Crystal; Space group; System; Theory; Result
tetragonal Nb7Au; P4/mmm; -; DFT (LDA); D(E) averaged from about 0.2 eV below to about 0.2 eV above E_F 0.894 states/eV per atom
Ti4AuAg; Cmmm; -; OFR2; D(E) averaged from about 0.2 eV below to about 0.2 eV above E_F 0.554 states/eV per atom
monoclinic Ca2Mg3Pd2; C2/m; -1% isotropic strain within the (001) plane; vdW-DF-C09; D(E) averaged from about 0.2 eV below to about 0.2 eV above E_F 0.485 states/eV per atom
MgHfCu2Ga2; P-3m1; -; LDA+SOC; D(E) averaged from about 0.2 eV below to about 0.2 eV above E_F 0.283 states/eV per atom
tetragonal Y2RhSi2; P4/mbm; -; DFT-PBEsol; D(E) averaged from about 0.2 eV below to about 0.2 eV above E_F 0.503 states/eV per atom
rhombohedral Ge5C3; R3m; -; DFT (r2SCAN); D(E) averaged from about 0.2 eV below to about 0.2 eV above E_F 0.172 states/eV per atom
tetragonal Zr6WPt; I4/mmm; -2.4% [110] uniaxial strain, lateral dimensions fixed; r2SCAN+SOC; "D(E) averaged from about 0.2 eV below to about 0.2 eV above E_F 0.987 states/eV per atom; strain energy per atom 7.840 meV atom⁻¹; longitudinal stress in uniaxial tension (+) or compression (−) -5.211 GPa"
Mo2VN3; Amm2; -; DFT (r2SCAN); "D(E) averaged from about 0.2 eV below to about 0.2 eV above E_F 0.503 states/eV per atom; unscreened plasma energy averaged over polarisation directions 5.607 eV; directionally averaged resistivity–mean free path product 7.575 10⁻¹⁶ Ω m²"
trigonal Hf3SSe3Te2; P3m1; -; r2SCAN+rVV10; D(E) averaged from about 0.2 eV below to about 0.2 eV above E_F 0.154 states/eV per atom
tetragonal Y2ZrAs3; I4/mmm; -; WC; D(E) averaged from about 0.2 eV below to about 0.2 eV above E_F 0.300 states/eV per atom
D022 Pd3In; -; +2% isotropic strain within the (110) plane; hybrid DFT (HSE06); "D(E) averaged from about 0.2 eV below to about 0.2 eV above E_F 0.283 states/eV per atom; average Fermi velocity 9.179 10⁵ m/s; strain energy per atom 7.601 meV atom⁻¹; avg. in-plane stress (+ = tension) 3.706 GPa"
Hf2NbS3Te3; P3m1; -; rVV10; "D(E) averaged from about 0.2 eV below to about 0.2 eV above E_F 0.535 states/eV per atom; VRH shear modulus G 21.31 GPa; VRH Young's modulus 52.99 GPa; C11 93.85 GPa; C12 20.30 GPa; C13 13.46 GPa"
hexagonal YZrCu2Al2; P-6m2; at the lattice parameters of YZrCu2Ga2; DFT (LDA); D(E) averaged from about 0.2 eV below to about 0.2 eV above E_F 0.848 states/eV per atom
trigonal Ge3Sn; P3m1; -; DFT-PBEsol; D(E) averaged from about 0.2 eV below to about 0.2 eV above E_F 0.203 states/eV per atom
orthorhombic Ru2IrNi; Pmm2; -; hybrid DFT (HSE06); "D(E) averaged from about 0.2 eV below to about 0.2 eV above E_F 0.875 states/eV per atom; average Fermi velocity 4.376 10⁵ m/s"
tetragonal Ti2MoNbRu4; P4/mmm; -; hybrid DFT (HSE06); D(E) averaged from about 0.2 eV below to about 0.2 eV above E_F 0.706 states/eV per atom